HSE06 run on 4H-silicon carbide (P63mc), interstitial nickel atom, 4H polytype, charge +2, spin 1, about C3v symmetry, nucleus: Ni with 6 C at 2.08 to 2.26 Å and 6 Si at 2.15 to 2.56 Å, part of the defect and with the most spin (remark: transition-metal guests' couplings missed their lab check; much of the isotropic part may be the PAW potential's error; the orbital term is left out, and may be large) finished: ⁶¹Ni A-tensor principal value (smallest in magnitude) = 58.0 MHz, nickel-61 hyperfine interaction tensor eigenvalue of second-largest magnitude = 58.0 MHz, largest-magnitude principal value of the ⁶¹Ni hyperfine tensor = 60.5 MHz, core spin-polarization part of the ⁶¹Ni Fermi contact interaction = 60.6 MHz
HSE06 run on beta-Ga2O3 (C2/m), Ni on Ga's site, charge -1, spin 1, on the Ga site with 6 O at a mean 2.00 Å, about Cs symmetry, nucleus: Ni with 6 O at 2.01 to 2.14 Å, part of the defect and with the most spin (remark: transition-metal guests' couplings missed their lab check; much of the isotropic part may be the PAW potential's error; the orbital term is left out, and may be large) finished: ⁶¹Ni A-tensor principal value (smallest in magnitude) = 65.6 MHz, nickel-61 hyperfine interaction tensor eigenvalue of second-largest magnitude = 73.0 MHz, largest-magnitude principal value of the ⁶¹Ni hyperfine tensor = 81.1 MHz, core spin-polarization part of the ⁶¹Ni Fermi contact interaction = 87.0 MHz
HSE06 run on silicon, nickel on a lattice site, charge +1, spin 1/2, about C3v symmetry, nucleus: Ni with 4 Si at 2.28 to 2.29 Å, part of the defect and with the most spin (remark: transition-metal guests' couplings missed their lab check; sensitive to the k-mesh; much of the isotropic part may be the PAW potential's error; rough, as it's sensitive to the k-mesh; the orbital term is left out, and may be large) finished: ⁶¹Ni A-tensor principal value (smallest in magnitude) = 38.0 MHz, nickel-61 hyperfine interaction tensor eigenvalue of second-largest magnitude = 38.0 MHz, largest-magnitude principal value of the ⁶¹Ni hyperfine tensor = -48.2 MHz, core spin-polarization part of the ⁶¹Ni Fermi contact interaction = 18.0 MHz
HSE06 run on gallium nitride, interstitial nickel atom, charge +1, spin 1/2, about Cs symmetry, nucleus: Ni with 3 N at 1.92 to 1.98 Å and 6 Ga at 2.31 to 2.46 Å, part of the defect and with the most spin (remark: transition-metal guests' couplings missed their lab check; much of the isotropic part may be the PAW potential's error; the orbital term is left out, and may be large) finished: ⁶¹Ni A-tensor principal value (smallest in magnitude) = -13.7 MHz, nickel-61 hyperfine interaction tensor eigenvalue of second-largest magnitude = -21.1 MHz, largest-magnitude principal value of the ⁶¹Ni hyperfine tensor = 228 MHz, core spin-polarization part of the ⁶¹Ni Fermi contact interaction = 79.2 MHz